Computed values

## O vacancy near the SiO₂/4H-SiC interface on the polar basal-plane faces, 3.1 Å into a-SiO₂ from interface 1, SiO₂/4H-SiC(0001) (Si face)
HSE06 results
remark: one site in one model; shallow levels aren't counted
stable charge with the Fermi level at the VBM of 4H-SiC: 2 e
stable charge with the Fermi level at the CBM of 4H-SiC: 0.00 e